We ran rev-vdW-DF2 on the reaction Ru(chd)(CO)3* → Ru(cyclo[CH2CHCHCHCHCH])(CO)3* + H* on Ru/Si-terminated CsCl-type RuSi(110) (chd: 1,3-cyclohexadiene) (remark: this method missed its lab check; the barrier may be too low, as DFT didn't follow the whole path; the barrier may be far too high, as the path may not begin at the reactant's lowest pose) and found that its E<sub>a</sub> from the adsorbed reactant is 2.10 eV.
When the reaction Ru(Me-amd)2(CO)2* → Ru(Me-amd)2(CO)* + CO* on Ru(0001) precovered with 23.9 B per nm² (1.59 nm² cell, Me-amd: N,N'-dimethylacetamidinate) is calculated with r2SCAN+rVV10//rev-vdW-DF2 (remark: the same calculation in rev-vdW-DF2 missed its lab check on clean surfaces' barriers; the surface itself rearranges; the barrier may be too high, as the path starts above the reactants' lowest state; the search may have missed a lower arrangement of the layer), the E<sub>a</sub> from the adsorbed reactant is 3.20 eV.
We ran RPBE//rev-vdW-DF2 on the elementary step HfF<sub>2</sub>* → HfF* + F* on the Si-terminated (210) surface of HfSi (cell with b < c < a) (remark: the barrier may be too low, as DFT didn't follow the whole path) and found that its E<sub>a</sub> from the adsorbed reactant is 1.42 eV.
We ran r2SCAN+rVV10//rev-vdW-DF2 on dissociation of adsorbed N<sub>2</sub>H<sub>4</sub> into 2 NH<sub>2</sub>* on Ir(111) precovered with 1.2 EtCp nm⁻² (periodic surface cell of 1.61 square nanometres) (remark: the same calculation in rev-vdW-DF2 missed its lab check on clean surfaces' barriers) and found that its E<sub>a</sub> from the adsorbed reactant is 0.40 eV and its E<sub>a</sub>,rev (from separately adsorbed products) is 1.60 eV.
When the reaction Rh(CH2CHCHCH2)(Cp)* → Rh(Cp)* + CH2CHCHCH2* on Rh(211) precovered with 7.9 O per nm² (1.78 nm² cell) is calculated with optB88-vdW//rev-vdW-DF2 (remark: the same calculation in rev-vdW-DF2 missed its lab check on clean surfaces' barriers; the surface itself rearranges; the layer rearranges into a higher form than its reference, and a lower one may exist; only an estimate, as no saddle converged), the E<sub>a</sub> from the adsorbed reactant is 0.40 eV and the energy of the activated complex relative to the reactant in the gas phase is -1.64 eV.
We ran RPBE//rev-vdW-DF2 on the reaction Rh(CH2CHCH2)(CO)2* → Rh(CH2CHCH)(CO)2* + H* on Si-terminated MnP-type RhSi(011) (axes b < a < c) precovered with 3.8 N(CH3)2 per nm² (periodic surface cell of 1.58 square nanometres) (remark: the reactant is unbound in this method, so this means little) and found that its E<sub>a</sub> from the adsorbed reactant is 1.82 eV.
We ran RPBE//rev-vdW-DF2 on the reaction MoO2Br2* → MoO2Br* + Br* on Si-terminated Mo3Si(110) precovered with 3.7 N(CH3)2 per nm² (1.35 nm² cell) (remark: the layer rearranges into a higher form than its reference, and a lower one may exist; the barrier may be too high, as the path starts above the reactants' lowest state; the search may have missed a lower arrangement of the layer; the reactant is unbound in this method, so this means little) and found that its E<sub>a</sub> from the adsorbed reactant is 0.15 eV.
We ran rev-vdW-DF2 on the reaction CH3C(CH3)N* → CH3C(CH2)N* + H* on Al/Cu-terminated θ-CuAl2(101) (remark: this method missed its lab check) and found that its E<sub>a</sub> from the adsorbed reactant is 0.95 eV.
When the reaction Al(CH3CH(CH2)CH3)3* → Al(CH3CH(CH2)CH3)2* + CH3CH(CH2)CH3* on Al-terminated RuAl(100) precovered with 1.9 (EtCp) per nm² (periodic surface cell of 1.61 square nanometres) is calculated with RPBE//rev-vdW-DF2 (remark: the layer rearranges into a lower form than its reference; counts from the reactant's rearranged layer; the top may be too high, as its layer is in a higher form than the reactant's; the search may have missed a lower arrangement of the layer; the reactant is unbound in this method, so this means little), the E<sub>a</sub> from the adsorbed reactant is 1.62 eV.
When the reaction Zr(cyclo[CCHCHCHCH])CpCl2* → ZrCpCl2* + cyclo[CCHCHCHCH]* on Al-terminated D023-ZrAl3(110) is calculated with RPBE//rev-vdW-DF2, the E<sub>a</sub> from the adsorbed reactant is 0.28 eV.
We ran RPBE//rev-vdW-DF2 on the reaction HF* → F* + H* on Si-terminated tetragonal MoSi<sub>2</sub>(112) precovered with 16.9 F per nm² (periodic surface cell of 1.24 square nanometres) (remark: the surface itself rearranges; the layer has a lower arrangement that the search missed; the barrier may be too high, as the path starts above the reactants' lowest state; the layer rearranges into a higher form than its reference, and a lower one may exist; may include a further rebuilding of the surface) and found that its E<sub>a</sub> from the adsorbed reactant is 1.48 eV.
When SiH<sub>3</sub>N(CH<sub>3</sub>)<sub>2</sub>(ads) → SiH<sub>2</sub>N(CH<sub>3</sub>)<sub>2</sub>(ads) + H(ads) on Si-terminated CoSi<sub>2</sub>(111), PF<sub>3</sub>-precovered at 1.8 nm⁻² (periodic surface cell of 1.12 square nanometres) is calculated with RPBE//rev-vdW-DF2 (remark: the reactant is unbound in this method, so this means little), the E<sub>a</sub> from the adsorbed reactant is 0.50 eV.
When the bond-breaking step CH<sub>3</sub>CH<sub>2</sub>OH* → CH<sub>3</sub>CHOH* + H* on oxygen-precovered molybdenum (110), 10.7 O nm⁻² (periodic surface cell of 1.12 square nanometres) is calculated with optB88-vdW//rev-vdW-DF2 (remark: the same calculation in rev-vdW-DF2 missed its lab check on clean surfaces' barriers; the layer has a lower arrangement that the search missed), the E<sub>a</sub> from the adsorbed reactant is 1.31 eV and the transition-state destabilization relative to the clean surface, both energies referenced to the gas (positive = less stable) is 0.29 eV.
When SiHC(CH3)(NCH3)2(ads) → SiC(CH3)(NCH3)2(ads) + H(ads) on the Co(0001) surface is calculated with optB88-vdW//rev-vdW-DF2 (remark: the same calculation in rev-vdW-DF2 missed its lab check), the E<sub>a</sub> from the adsorbed reactant is 0.08 eV.
When SiHCl<sub>3</sub>(ads) → SiHCl<sub>2</sub>(ads) + Cl(ads) on Si-terminated NbSi<sub>2</sub>(10-12), N(CH<sub>3</sub>)<sub>2</sub>-precovered at 3.9 nm⁻² (periodic surface cell of 1.53 square nanometres) is calculated with optB88-vdW//rev-vdW-DF2 (remark: the same calculation in rev-vdW-DF2 missed its lab check on clean surfaces' barriers; the barrier may be too low, as DFT didn't follow the whole path), the E<sub>a</sub> from the adsorbed reactant is 1.33 eV and the energy of the activated complex relative to the reactant in the gas phase is 0.78 eV.
We ran rev-vdW-DF2 on the reaction cyclo[CH(SiI3)CHCHCHCH]* → (Cp)* + SiI3* on Si/Ti-terminated C54-TiSi2(131) (axes a < b < c) (remark: this method missed its lab check; it probably has a faster way to split) and found that its E<sub>a</sub> from the adsorbed reactant is 0.10 eV and its energy of the activated complex relative to the reactant in the gas phase is -2.29 eV.
We ran optB88-vdW//rev-vdW-DF2 on Al(C<sub>2</sub>H<sub>5</sub>)<sub>3</sub>Cl* → Al(C<sub>2</sub>H<sub>5</sub>)<sub>2</sub>Cl* + C<sub>2</sub>H<sub>5</sub>* on Al-terminated NiAl(100) (remark: the same calculation in rev-vdW-DF2 missed its lab check) and found that its E<sub>a</sub> from the adsorbed reactant is 0.32 eV.
We ran r2SCAN+rVV10//rev-vdW-DF2 on the reaction C2H2* → 2 CH* on Al/Cu-terminated η2-CuAl(001) (axes b < c < a) (remark: the same calculation in rev-vdW-DF2 missed its lab check) and found that its E<sub>a</sub> from the adsorbed reactant is 1.91 eV and its energy of the activated complex relative to the reactant in the gas phase is -0.15 eV.
We ran RPBE//rev-vdW-DF2 on the reaction Ni(CH2CHCH2)(Cp)* → Ni(CH2CCH2)(Cp)* + H* on Ni-terminated δ-Ni2Si(100) (axes b < a < c) precovered with 13.4 Si per nm² (1.05 nm² cell) (remark: the surface itself rearranges) and found that its E<sub>a</sub> from the adsorbed reactant is 2.43 eV and its energy of the activated complex relative to the reactant in the gas phase is 1.45 eV.
When the reaction CHCCHCC* → CCCHCC* + H* on Al/Co-terminated CoAl(110) precovered with 3.3 I per nm² (0.91 nm² cell) is calculated with rev-vdW-DF2 (remark: this method missed its lab check on clean surfaces' barriers; the barrier may be too high, as the path starts above the reactants' lowest state), the E<sub>a</sub> from the adsorbed reactant is 1.23 eV, the E<sub>a</sub>,rev (from separately adsorbed products) is 1.05 eV and the transition-state destabilization relative to the clean surface, both energies referenced to the gas (positive = less stable) is 1.02 eV.
We ran optB88-vdW//rev-vdW-DF2 on the reaction SiH2I2* → SiH2I* + I* on Si-terminated tetragonal WSi2(112) precovered with 5.6 I per nm² (1.24 nm² cell) (remark: the same calculation in rev-vdW-DF2 missed its lab check on clean surfaces' barriers; the surface itself rearranges; the layer has a lower arrangement that the search missed; the layer rearranges into a higher form than its reference, and a lower one may exist; may include a further rebuilding of the surface) and found that its E<sub>a</sub> from the adsorbed reactant is 1.96 eV.
We ran optB88-vdW//rev-vdW-DF2 on the reaction Co(iPr-amd)2* → Co(CH3CH(CH2)NC(CH3)NCH(CH3)CH3)(iPr-amd)* + H* on Co/Si-terminated CoSi(100) precovered with 3.8 I per nm² (1.56 nm² cell, iPr-amd: N,N'-diisopropylacetamidinate) (remark: the same calculation in rev-vdW-DF2 missed its lab check on clean surfaces' barriers; the barrier may be too high, as the path starts above the reactants' lowest state; the search may have missed a lower arrangement of the layer) and found that its E<sub>a</sub> from the adsorbed reactant is 1.04 eV.
When hydrogen transfer to the surface (Si<sub>3</sub>H<sub>8</sub>* → SiH<sub>3</sub>SiHSiH<sub>3</sub>* + H*) on Si-terminated NiSi<sub>2</sub>(111) with an initial Si adatom density of 15.6 nm⁻² (periodic surface cell of 1.15 square nanometres) is calculated with rev-vdW-DF2 (remark: this method missed its lab check on clean surfaces' barriers), the E<sub>a</sub> from the adsorbed reactant is 0.66 eV and the energy of the activated complex relative to the reactant in the gas phase is 0.21 eV.
We ran RPBE//rev-vdW-DF2 on CCHCHCO* → CCHCHC* + O* on Pt(111) and found that its E<sub>a</sub> from the adsorbed reactant is 2.79 eV.